[HSE06 hybrid DFT] cubic KNaLiAlH₆ (F4̄3m, cubic) (remark: doubtful: it includes the strain energy of another functional's geometry): ΔE_mix vs. Fm3̄m K₂LiAlH₆ and Fm3̄m Na₂LiAlH₆ = 8.302 meV per atom